Calculated properties

With r²SCAN, we obtain for ε-dititanium nitride in P4$_2$/mnm, no. 136 (+0.75% strain applied along the [110] axis) a density of states within about 0.2 eV of the Fermi level of 0.460 states/eV per atom, an energy relative to the unstrained cell of 0.831 meV/atom and a uniaxial stress, positive in tension of 2.813 GPa. Calculations on tetragonal Zr-Ti-Pt compound ZrTiPt in P4/nmm, no. 129 with M06-SX yield a density of states within about 0.2 eV of the Fermi level of 0.366 states/eV per atom. Calculations on tetragonal copper aluminum sulfide Cu$_3$AlS$_4$ in I$\bar{4}$2m, no. 121 (+2.25% strain applied along the [001] axis) with r²SCAN yield a density of states within about 0.2 eV of the Fermi level of 0.686 states/eV per atom, an energy relative to the unstrained cell of 1.407 meV/atom and a uniaxial stress, positive in tension of 1.232 GPa. With r²SCAN, we obtain for tetragonal Co-Pt-Fe compound CoPt$_5$Fe$_2$ in I4/mmm, no. 139 a density of states within about 0.2 eV of the Fermi level of 0.484 states/eV per atom, a spin polarisation near the Fermi level of -19.96 % and a largest spin moment on one atom of 3.490 μB. With MS-PBEl, we obtain for trigonal Mn-Ni-Ga compound MnNi$_3$Ga$_2$ in P$\bar{3}$m1, no. 164 (+0.75% (0001) biaxial strain) a density of states within about 0.2 eV of the Fermi level of 0.593 states/eV per atom, a spin polarisation near the Fermi level of -25.86 % and a largest spin moment on one atom of 3.726 μB. With HSE12+SOC, we obtain for orthorhombic lanthanum gallium silicide LaGaSi in Pmmm, no. 47 a density of states within about 0.2 eV of the Fermi level of 0.177 states/eV per atom. With r2SCAN+SOC, we obtain for tetragonal Ti-Pt-Pd compound TiPt$_6$Pd in P4/mmm, no. 123 (P = 10 GPa) a density of states within about 0.2 eV of the Fermi level of 0.856 states/eV per atom. With optB86b-vdW, we obtain for tetragonal Ca-Ti-Pt-Sn compound CaTiPt$_2$Sn in I$\bar{4}$m2, no. 119 a density of states within about 0.2 eV of the Fermi level of 0.755 states/eV per atom. Calculations on rhombohedral hafnium cobalt nickel silicide HfCoNiSi$_3$ in R3m, no. 160 (P = 6 GPa) with HSE yield a density of states within about 0.2 eV of the Fermi level of 0.255 states/eV per atom. With r²SCAN, we obtain for trigonal Ti$_3$C$_2$N in P$\bar{3}$m1, no. 164 (+2.4% [1$\bar{1}$00] uniaxial strain, lateral dimensions fixed) a density of states within about 0.2 eV of the Fermi level of 0.227 states/eV per atom, an energy relative to the unstrained cell of 9.469 meV/atom and a uniaxial stress, positive in tension of 12.50 GPa. With rev-vdW-DF2, we obtain for TaMoSSe3 in P3m1 a density of states within about 0.2 eV of the Fermi level of 0.446 states/eV per atom. With SCAN+rVV10, we obtain for hexagonal molybdenum tantalum aluminum carbide MoTaAlC in P$\bar{6}$m2, no. 187 a density of states within about 0.2 eV of the Fermi level of 0.404 states/eV per atom. With HISS, we obtain for tetragonal Sr-La-Ga compound SrLaGa$_4$ in I$\bar{4}$m2, no. 119 a density of states within about 0.2 eV of the Fermi level of 0.537 states/eV per atom. With GGA-PBEsol, we obtain for YGa2Ge2 in P-3m1 a density of states within about 0.2 eV of the Fermi level of 0.270 states/eV per atom, a Drude plasma energy (mean over directions) of 4.995 eV, a Drude plasma energy (in the basal plane) of 5.611 eV, a Drude plasma energy (along c) of 3.445 eV, a resistivity times mean free path, ρλ (mean over directions) of 18.46 10⁻¹⁶ Ω m² and a resistivity times mean free path, ρλ (in the basal plane) of 14.86 10⁻¹⁶ Ω m². With revTPSS, we obtain for tetragonal Nb-Ru-Al compound NbRuAl$_2$ in P4/mmm, no. 123 a density of states within about 0.2 eV of the Fermi level of 0.589 states/eV per atom and a mean Fermi velocity of 4.061 10⁵ m/s. With HSE, we obtain for tetragonal Ca-Cu-Sn compound CaCu$_2$Sn in P4/mmm, no. 123 a density of states within about 0.2 eV of the Fermi level of 0.345 states/eV per atom, a mean Fermi velocity of 9.094 10⁵ m/s, a shear modulus (Hill average) of 28.88 GPa, a Young's modulus (Hill average) of 74.22 GPa, an elastic constant C11 of 101.9 GPa and an elastic constant C12 of 36.30 GPa. Calculations on hexagonal Mg-Ca compound Mg$_3$Ca in P6$_3$/mmc, no. 194 with HSE yield a density of states within about 0.2 eV of the Fermi level of 0.505 states/eV per atom. Calculations on orthorhombic Ta-Ti compound TaTi$_2$ in Cmmm, no. 65 with BLYP yield a density of states within about 0.2 eV of the Fermi level of 2.034 states/eV per atom. With DFT-LDA, we obtain for monoclinic GePb$_4$C in Cm, no. 8 a density of states within about 0.2 eV of the Fermi level of 0.329 states/eV per atom. Calculations on orthorhombic palladium germanide Pd$_4$Ge in Cmmm, no. 65 with r²SCAN yield a density of states within about 0.2 eV of the Fermi level of 0.390 states/eV per atom. Calculations on Ti5Co in P4/mmm with HSE (remark: doubtful: the cells may be in different spin or electronic states, so their differences needn't come from the stated change) yield a density of states within about 0.2 eV of the Fermi level of 0.803 states/eV per atom. Calculations on hexagonal nickel molybdenum phosphide NiMoP$_2$ in P6$_3$/mmc, no. 194 with HSE yield a density of states within about 0.2 eV of the Fermi level of 0.196 states/eV per atom. With r2SCAN-L, we obtain for tetragonal ruthenium iridium germanide RuIrGe$_2$ in P4/mmm, no. 123 a density of states within about 0.2 eV of the Fermi level of 0.700 states/eV per atom and a mean Fermi velocity of 3.793 10⁵ m/s. With LDA (VWN), we obtain for tetragonal Pd-Ni-Sn compound PdNiSn$_4$ in P4/mmm, no. 123 (P = 2 GPa) a density of states within about 0.2 eV of the Fermi level of 0.443 states/eV per atom.